Formula  Space group  Theory  Result
triclinic ZnGa2S2TeSe  P1  DFT-HSE06  calculated band gap 2.50 eV
Hf3VC3N  R3m  SG4  volume 11.1 Å³ per atom